Simulation summary

compound; symmetry; method; theoretical bandgap energy [eV]
manganese selenite; No. 14; HSE06; 4.3
TlC6OF5; P-1; GW (G0W0 from r2SCAN); 5.0